When Ti6In2O (space group C2/m) is calculated with r²SCAN, for the best-conducting or the mean polarisation (remark: above a zero of ε1 at 0.18 eV that is too damped to count), the lowest plasmon energy (best-conducting or mean polarization) is 14.41 eV. When Γ phase (Fe4Zn9) is calculated with r²SCAN, for the best-conducting or the mean polarisation (remark: above a zero of ε1 at 0.90 eV that is too damped to count), the lowest plasmon energy (best-conducting or mean polarization) is 13.27 eV. We ran r²SCAN+rVV10, for the best-conducting or the mean polarisation on Pb3Sn (space group P-4m2) (remark: above a zero of ε1 at 0.65 eV that is too damped to count) and found that its lowest plasmon energy (best-conducting or mean polarization) is 12.09 eV. When La4SiO2 (space group R-3m) is calculated with r²SCAN+rVV10, for the best-conducting or the mean polarisation (remark: above a zero of ε1 at 0.67 eV that is too damped to count), the lowest plasmon energy (best-conducting or mean polarization) is 12.18 eV. When TiPtZn2 (space group Fm-3m) is calculated with r²SCAN, for the best-conducting or the mean polarisation (remark: above a zero of ε1 at 0.71 eV that is too damped to count), the lowest plasmon energy (best-conducting or mean polarization) is 12.71 eV. We ran r²SCAN, for the best-conducting or the mean polarisation on Ti3Zn2Al2 (space group Cmmm) (remark: above a zero of ε1 at 2.03 eV that is too damped to count) and found that its lowest plasmon energy (best-conducting or mean polarization) is 16.29 eV. We ran r²SCAN+rVV10, for the best-conducting or the mean polarisation on Sc5SbTe5 (space group C2/m) (remark: above a zero of ε1 at 0.98 eV that is too damped to count) and found that its lowest plasmon energy (best-conducting or mean polarization) is 16.48 eV. When ScIn (space group P4/mmm) is calculated with r²SCAN, for the best-conducting or the mean polarisation (remark: above a zero of ε1 at 1.31 eV that is too damped to count), the lowest plasmon energy (best-conducting or mean polarization) is 13.07 eV.